Calculated properties

We ran ωB97M-V//PBE0-D3(BJ) on the gas-phase reaction SiH3(iBu) → SiH4 + Me2C=CH2 (remark: not checked against measurements) and found that its reaction enthalpy at 298 K is 102.6 kJ/mol, its reaction free energy at 298 K and 1 bar is 62 kJ/mol, its reaction free energy at 500 K and 1 bar is 34 kJ/mol and its reaction free energy at 700 K and 1 bar is 6 kJ/mol.
When the gas-phase reaction PtCl2(CO)2 → PtCl2(CO) + CO is calculated with optB88-vdW//PBE0-D3(BJ) (remark: not checked against measurements), the reaction enthalpy at 298 K is 171.6 kJ/mol.
When the gas-phase abstraction Ru(C2H5)Cp(CO)2 + NH2 → Ru(CH3CH)Cp(CO)2 + NH3 is calculated with PW6B95-D3(BJ)//ωB97X-D3(BJ) (remark: the same calculation in ωB97M-V missed its lab check on transition metals' reaction enthalpies), the enthalpy of reaction at 298 K is -44.9 kJ/mol.
When the gas-phase reaction TaI5 + NH3 → TaI4(NH2) + HI is calculated with ωB97M(2)//PBE0-D3(BJ) (remark: not checked against measurements), the reaction enthalpy at 298 K is 21.3 kJ/mol.
When the gas-phase reaction Hf(OMe)4 + H2S → Hf(OMe)3(SH) + MeOH is calculated with PBE0-D3(BJ) (remark: not checked against measurements), the reaction enthalpy at 298 K is 27.2 kJ/mol and the reaction entropy change at 298 K, 1 bar is 26 J/(mol K).
When the gas-phase reaction V(NtBu)(OtBu)3 → V(NtBu)(OH)(OtBu)2 + Me2C=CH2 is calculated with r2SCAN-D4//PBE0-D3(BJ) (remark: not checked against measurements), the reaction enthalpy at 298 K is 77.6 kJ/mol.
When the gas-phase reaction VOCl3 + HF → VOFCl2 + HCl is calculated with ωB97M-V//PBE0-D3(BJ) in PySCF (remark: not checked against measurements), the reaction enthalpy at 298 K is -12.2 kJ/mol.
When the gas-phase ligand exchange Ru(C2H5)Cp(CO)2 + SiH2Cl2 → RuCpCl(CO)2 + SiH2ClCH2CH3 is calculated with PW6B95-D3(BJ)//ωB97X-D3(BJ) (remark: not checked against measurements), the enthalpy of reaction at 298 K is -7.6 kJ/mol.
When the gas-phase reaction W(NtBu)2(NMe2)2 → W(NtBu)2H(NMe2) + MeN=CH2 is calculated with ωB97M(2)//PBE0-D3(BJ) (remark: not checked against measurements), the reaction enthalpy at 298 K is 157.5 kJ/mol.
We ran ωB97M(2)//PBE0-D3(BJ) on the gas-phase reaction TiCp(OiPr)3 → TiCp(OH)(OiPr)2 + propene (remark: not checked against measurements) and found that its reaction enthalpy at 298 K is 77.3 kJ/mol.
We ran CCSD(T)//PBE0-D3(BJ) on the gas-phase reaction Ge2H6 + H2O → GeH3(OH) + GeH4 (remark: not checked against measurements) and found that its reaction enthalpy at 298 K is 14.5 kJ/mol.
When the gas-phase reaction SnMe3(OiPr) → SnMe3(OH) + propene is calculated with CCSD(T)//PBE0-D3(BJ) (remark: not checked against measurements), the reaction enthalpy at 298 K is 58.6 kJ/mol.
We ran PBE0-D3(BJ)//ωB97X-D3(BJ) on SiH2Cl2 + Si2H6 → SiH3SiH2Cl + SiH3Cl (silylation, gas phase) (remark: not checked against measurements) and found that its enthalpy of reaction at 298 K is 8.8 kJ/mol.
When the gas-phase ligand exchange Pt(MeCp)(CH3)3 + AlH(CH3)2 → PtH(MeCp)(CH3)2 + Al(CH3)3 is calculated with r2SCAN-D4//ωB97X-D3(BJ) (remark: not checked against measurements), the enthalpy of reaction at 298 K is -58.5 kJ/mol.
We ran ωB97M-V//PBE0-D3(BJ) on the gas-phase reaction Mg(EtCp)2 + H2O → Mg(EtCp)(OH) + EtCpH (remark: not checked against measurements) and found that its reaction enthalpy at 298 K is 37.0 kJ/mol, its reaction free energy at 298 K and 1 bar is 18 kJ/mol, its reaction free energy at 500 K and 1 bar is 5 kJ/mol and its reaction free energy at 700 K and 1 bar is -8 kJ/mol.
We ran r2SCAN-D4//PBE0-D3(BJ) on the gas-phase reaction CH3NHCHCH2 → CH3NCHCH2 + H (remark: not checked against measurements) and found that its reaction enthalpy at 298 K is 336.0 kJ/mol.
When the gas-phase reaction MoH2Cp2 + Si(OH)(OSiH3)3 → MoH(OSi(OSiH3)3)Cp2 + H2 (second reactant: a molecular model of a lone silanol; surface modeled: silica) is calculated with PW6B95-D3(BJ)//ωB97X-D3(BJ) (remark: not checked against measurements), the enthalpy of reaction at 298 K is -25.5 kJ/mol.
We ran CCSD(T)//ωB97X-D3(BJ) on the gas-phase reaction MoF6 + cyclo[NHSiH2NHSiH2] → Mo(cyclo[NSiH2NHSiH2])F5 + HF (second reactant: a molecular model of a silazane ring of two Si; surface modeled: silicon nitride) (remark: not checked against measurements; a structure keeps a stray imaginary mode) and found that its enthalpy of reaction at 298 K is -20.0 kJ/mol.
We ran r2SCAN+rVV10//PBE0-D3(BJ) on the gas-phase reaction C2H2 → CHC + H and found that its reaction enthalpy at 298 K is 544.0 kJ/mol.
We ran rev-vdW-DF2//PBE0-D3(BJ) on the gas-phase reaction Zn(C2H5)(acac) → Zn(C2H5) + acac (acac: acetylacetonate) (remark: not checked against measurements) and found that its reaction enthalpy at 298 K is 375.8 kJ/mol.
We ran rev-vdW-DF2//PBE0-D3(BJ) on the gas-phase reaction Zr(N(CH3)2)3Cp → Zr(CH3NCH2)(N(CH3)2)Cp + HN(CH3)2 (remark: not checked against measurements) and found that its reaction enthalpy at 298 K is 198.8 kJ/mol.
When the gas-phase reaction CH3NCCH2 → CH2CN + CH3 is calculated with ωB97M-V//PBE0-D3(BJ), the reaction enthalpy at 298 K is 228.2 kJ/mol.
We ran rev-vdW-DF2//PBE0-D3(BJ) on the gas-phase reaction AlH2(iPr-amd) → AlH2(CH3CH(CH3)NC(CH3)NCHCH3) + CH3 (iPr-amd: N,N'-diisopropylacetamidinate) (remark: not checked against measurements; a structure keeps a stray imaginary mode) and found that its reaction enthalpy at 298 K is 301.7 kJ/mol.
We ran PBE0-D3(BJ) on the gas-phase reaction Ir(acac)3 + H2O → Ir(OH)(acac)2 + Hacac (acac: acetylacetonato) (remark: not checked against measurements) and found that its reaction enthalpy at 298 K is 168.7 kJ/mol and its reaction entropy change at 298 K, 1 bar is 75 J/(mol K).